Simulation summary

Calculations on monoclinic Ba3Mg2Bi4 in C2/m, #12 with r2SCAN+rVV10 yield an electrons per atom (filled shells, Ba 5p) of 6.0, a band centre from the Fermi level (filled shells, Ba 5p) of -13.80 eV, an electrons per atom (filled shells, Bi 6s) of 1.8, a band centre from the Fermi level (filled shells, Bi 6s) of -10.26 eV, an electrons per atom (filled shells, Bi 6p) of 4.6 and a band centre from the Fermi level (filled shells, Bi 6p) of -1.71 eV.

With r2SCAN, we obtain for orthorhombic AgSnGeS4 in Imma, #74 an electrons per atom (filled shells, Ag 4d) of 9.8, a band centre from the Fermi level (filled shells, Ag 4d) of -4.14 eV, an electrons per atom (filled shells, Sn 5s) of 1.2, a band centre from the Fermi level (filled shells, Sn 5s) of -9.08 eV, an electrons per atom (filled shells, Sn 5p) of 1.9 and an electrons per atom (filled shells, Ge 4s) of 1.6.

With r2SCAN, we obtain for CaPd3P in P4/nmm an electrons per atom (filled shells, Pd 4d) of 9.4, a band centre from the Fermi level (filled shells, Pd 4d) of -3.10 eV, an electrons per atom (filled shells, P 3p) of 3.8 and a band centre from the Fermi level (filled shells, P 3p) of -4.30 eV.

Calculations on tetragonal Fe2Pd9In in P4/mmm, #123 with r2SCAN yield an electrons per atom (filled shells, In 5p) of 2.0 and a band centre from the Fermi level (filled shells, In 5p) of -3.73 eV.

Calculations on tetragonal BaAgTe2 in P4/nmm, #129 with r2SCAN+rVV10 yield an electrons per atom (filled shells, Ag 4d) of 9.9, a band centre from the Fermi level (filled shells, Ag 4d) of -5.54 eV, an electrons per atom (filled shells, Ba 5p) of 6.0, a band centre from the Fermi level (filled shells, Ba 5p) of -14.43 eV, an electrons per atom (filled shells, Te 5s) of 1.9 and a band centre from the Fermi level (filled shells, Te 5s) of -11.83 eV.

Calculations on V6IrSb in Pm-3 with r2SCAN yield an electrons per atom (filled shells, V 3d) of 4.0, a band centre from the Fermi level (filled shells, V 3d) of -1.80 eV, an electrons per atom (filled shells, Ir 5d) of 7.8, a band centre from the Fermi level (filled shells, Ir 5d) of -3.82 eV, an electrons per atom (filled shells, Sb 5s) of 1.4 and a band centre from the Fermi level (filled shells, Sb 5s) of -11.30 eV.

With r2SCAN+U, we obtain for orthorhombic Ni(O2)F in C222_1, #20 an electrons per atom (filled shells, Ni 3d) of 8.1, a band centre from the Fermi level (filled shells, Ni 3d) of -3.75 eV, an electrons per atom (filled shells, O 2p) of 4.2, a band centre from the Fermi level (filled shells, O 2p) of -5.15 eV, an electrons per atom (filled shells, F 2p) of 5.7 and a band centre from the Fermi level (filled shells, F 2p) of -4.34 eV.

Calculations on DyCu3S3 in R-3 with r2SCAN yield an electrons per atom (filled shells, Dy 5d) of 2.1, an electrons per atom (filled shells, Cu 3d) of 9.7, a band centre from the valence band top (filled shells, Cu 3d) of -2.37 eV, an electrons per atom (filled shells, S 3p) of 4.9 and a band centre from the valence band top (filled shells, S 3p) of -4.37 eV.

With r2SCAN+rVV10, we obtain for orthorhombic CaSn4Te5 in Immm, #71 an electrons per atom (filled shells, Sn 5s) of 1.9, a band centre from the valence band top (filled shells, Sn 5s) of -6.46 eV, an electrons per atom (filled shells, Sn 5p) of 1.9, an electrons per atom (filled shells, Te 5s) of 1.8, a band centre from the valence band top (filled shells, Te 5s) of -11.61 eV and an electrons per atom (filled shells, Te 5p) of 4.5.

With r2SCAN+rVV10, we obtain for monoclinic Rb2NaAcBr6 in P2_1/c, #14 an electrons per atom (filled shells, Rb 4p) of 6.0, a band centre from the valence band top (filled shells, Rb 4p) of -8.71 eV, an electrons per atom (filled shells, Ac 6d) of 1.7, an electrons per atom (filled shells, Ac 5f) of 0.4, a band centre from the valence band top (filled shells, Ac 5f) of -0.45 eV and an electrons per atom (filled shells, Br 4p) of 5.5.

With r2SCAN+rVV10, we obtain for K3ZrS3 in C2/m an electrons per atom (filled shells, K 3p) of 6.0, a band centre from the valence band top (filled shells, K 3p) of -15.63 eV, an electrons per atom (filled shells, Zr 4d) of 3.0, an electrons per atom (filled shells, S 3p) of 5.0 and a band centre from the valence band top (filled shells, S 3p) of -3.89 eV.

Calculations on tetragonal LaNiPdSnSb in P4/nmm, #129 with r2SCAN yield an electrons per atom (filled shells, Sb 5s) of 1.5, a band centre from the Fermi level (filled shells, Sb 5s) of -10.04 eV, an electrons per atom (filled shells, Sb 5p) of 3.5 and a band centre from the Fermi level (filled shells, Sb 5p) of -3.42 eV.

Calculations on rhombohedral TlRu(PO4)2 in R-3, #148 with r2SCAN yield an electrons per atom (filled shells, P 3p) of 1.1, a band centre from the valence band top (filled shells, P 3p) of -5.59 eV, an electrons per atom (filled shells, O 2p) of 4.9 and a band centre from the valence band top (filled shells, O 2p) of -3.52 eV.

Calculations on triclinic RbSe3S in P-1, #2 with r2SCAN+rVV10 yield an electrons per atom (filled shells, Rb 4p) of 6.0, a band centre from the valence band top (filled shells, Rb 4p) of -10.92 eV, an electrons per atom (filled shells, Se 4p) of 4.2, a band centre from the valence band top (filled shells, Se 4p) of -3.38 eV, an electrons per atom (filled shells, S 3p) of 4.4 and a band centre from the valence band top (filled shells, S 3p) of -3.44 eV.

With r2SCAN, we obtain for tetragonal Ni2Zr3B2N3 in I4/mmm, #139 an electrons per atom (filled shells, N 2p) of 4.1 and a band centre from the Fermi level (filled shells, N 2p) of -5.58 eV.

Calculations on hexagonal TiMnGe in P-62m, #189 with r2SCAN yield an electrons per atom (filled shells, Ti 3d) of 3.0, a band centre from the Fermi level (filled shells, Ti 3d) of -1.69 eV, an electrons per atom (filled shells, Mn 3d) of 5.7, a band centre from the Fermi level (filled shells, Mn 3d) of -2.74 eV, an electrons per atom (filled shells, Ge 4s) of 1.4 and a band centre from the Fermi level (filled shells, Ge 4s) of -9.45 eV.

Calculations on orthorhombic CsRbAgCl4 in Cmcm, #63 with r2SCAN+rVV10 yield an electrons per atom (filled shells, Cl 3p) of 5.6 and a band centre from the Fermi level (filled shells, Cl 3p) of -2.10 eV.

Calculations on rhombohedral CaNi2RuGa4 in R-3m, #166 with r2SCAN yield an electrons per atom (filled shells, Ga 4p) of 2.3 and a band centre from the Fermi level (filled shells, Ga 4p) of -3.47 eV.

With r2SCAN, we obtain for monoclinic Ba2Pd2Al3 in C2/m, #12 an electrons per atom (filled shells, Ba 5p) of 6.0, a band centre from the Fermi level (filled shells, Ba 5p) of -14.01 eV, an electrons per atom (filled shells, Pd 4d) of 9.4, a band centre from the Fermi level (filled shells, Pd 4d) of -3.44 eV, an electrons per atom (filled shells, Al 3p) of 2.5 and a band centre from the Fermi level (filled shells, Al 3p) of -2.50 eV.

Calculations on Pt8GaSi2 in C2/m with r2SCAN yield an electrons per atom (filled shells, Pt 5d) of 9.0, a band centre from the Fermi level (filled shells, Pt 5d) of -3.42 eV, an electrons per atom (filled shells, Ga 4s) of 1.2, a band centre from the Fermi level (filled shells, Ga 4s) of -7.68 eV, an electrons per atom (filled shells, Ga 4p) of 2.2 and a band centre from the Fermi level (filled shells, Ga 4p) of -4.54 eV.

With r2SCAN, we obtain for monoclinic Zr2Ni6Si in C2/m, #12 an electrons per atom (filled shells, Zr 4d) of 3.2, a band centre from the Fermi level (filled shells, Zr 4d) of -2.72 eV, an electrons per atom (filled shells, Ni 3d) of 8.8, a band centre from the Fermi level (filled shells, Ni 3d) of -2.11 eV, an electrons per atom (filled shells, Si 3p) of 3.2 and a band centre from the Fermi level (filled shells, Si 3p) of -4.52 eV.

With r2SCAN, we obtain for monoclinic Pd2Zn13 in C2/m, #12 an electrons per atom (filled shells, Pd 4d) of 9.6, a band centre from the Fermi level (filled shells, Pd 4d) of -3.45 eV, an electrons per atom (filled shells, Zn 3d) of 10 and a band centre from the Fermi level (filled shells, Zn 3d) of -7.95 eV.

Calculations on CeZnB5O10 in P21/c with r2SCAN+U yield an electrons per atom (filled shells, Ce 5d) of 1.1, a band centre from the valence band top (filled shells, Ce 5d) of -5.45 eV, an electrons per atom (filled shells, Ce 4f) of 1.2, a band centre from the valence band top (filled shells, Ce 4f) of -0.28 eV, an electrons per atom (filled shells, Zn 3d) of 10 and a band centre from the valence band top (filled shells, Zn 3d) of -6.57 eV.

With r2SCAN+U, we obtain for monoclinic LaNiF5 in C2/c, #15 an electrons per atom (filled shells, F 2p) of 5.6 and a band centre from the valence band top (filled shells, F 2p) of -2.64 eV.